Computed values

1. calcium aluminum tin germanide (Ca<sub>2</sub>Al<sub>3</sub>SnGe<sub>4</sub>) (space group Cm): DFT-PBEsol (remark: doubtful: the cell and its end members may not have kept one structure) ΔH<sub>mix</sub> relative to CaAl<sub>2</sub>Ge<sub>2</sub> (P-3m1) and CaSn<sub>2</sub>Ge<sub>2</sub> (P-3m1) 36.90 meV atom⁻¹